Calculated properties

At the HSE06 on r²SCAN geometries level, an O atom (bonded to 3 In; 3.59 Å from the defect) at an O vacancy holding one H (charge +1; as H on metal; the missing O was bonded to 4 In; nearest metals In at 2.2 Å, In at 2.3 Å, In at 2.3 Å, In at 2.6 Å and In at 3.9 Å) in amorphous In2O3 (a-In2O3) (remark: such values missed their lab check; a learned potential made the glass) shows a quadrupole coupling C_Q of ¹⁷O of 4.18 MHz.